We ran rev-vdW-DF2//r2SCAN+rVV10 on the ligand transfer F* + AlCl(CH3)2 → CH3* + AlFCl(CH3), which hands CH3 to the added Zn atom (originally bonded to 5 F) on ZnF₂(110) with a single extra ZnF₂ formula unit (surface area of 1.65 nm² per cell) (remark: not checked against measurements) and found that its most strongly bound state energy found, relative to the isolated reactants is -3.25 eV.
We ran rev-vdW-DF2//r2SCAN+rVV10 on the ligand transfer F* + SiCl2(CH3)2 → Cl* + SiFCl(CH3)2, which hands Cl to a top Sc atom (originally bonded to 6 F) on six-coordinated surface site of ScF₃(100) (surface area of 1.62 nm² per cell) (remark: not checked against measurements) and found that its most strongly bound state energy found, relative to the isolated reactants is -1.30 eV.
We ran RPBE//r2SCAN+rVV10 on the ligand transfer F* + HBr → Br* + HF, which hands Br to a top In atom (originally bonded to 3 O and 3 F) on fluorinated In₂O₃(111) surface of the bixbyite phase at a F coverage of 3.4 nm⁻² (surface area of 1.78 nm² per cell) (remark: not checked against measurements) and found that its most strongly bound state energy found, relative to the isolated reactants is -1.09 eV and its ΔE_rxn from the most strongly bound state found to the separated products is 0.53 eV.